r2SCAN meta-GGA gives the (401)[010] symmetric tilt grain boundary in rutile SnO2 (remark: not checked against measurements; a lower structure may exist; the cut leaves faces that lie above the crystal's plain ones) a work of separation of 2.25 J/m².

RPBE predicts that the (314) twin interface in C11b-type MoSi2 (remark: not checked against measurements) has a work of separation of 2.44 J/m².

r2SCAN meta-GGA gives the Σ17 (530)[001] symmetric tilt grain boundary in bcc Mo (remark: not checked against measurements) a work of separation of 4.55 J/m².

RPBE gives the fcc Ir(111) / 27.8 O atoms per nm² / fcc Ir(111) junction (listed from the bottom up, close-packed rows parallel, the two leads twinned) (remark: the same calculation in r2SCAN missed its lab check; an idealized interface) a work of separation (at the weakest cut) of 0.78 J/m².